A sheet of WReS4 (uniaxial strain of +2% in the sheet plane, transverse to the shortest primitive vector) was studied in DFT-LDA, where its resulting in-plane strain in the transverse direction equals -0.387 %.